{"compound": "interstitial H in amorphous In-Ti oxide (In:Ti = 5:1)", "system": "mean over O sites bonded to 4 In", "method": "r²SCAN", "remark": "a learned potential made the glass; not checked against measurements", "relative site energy versus the average O site (q = +1) [eV]": 0.11}